BeTl<sub>2</sub>SiTe<sub>4</sub> (I-42m) / r2SCAN+SOC / electron effective mass m* 0.43 m0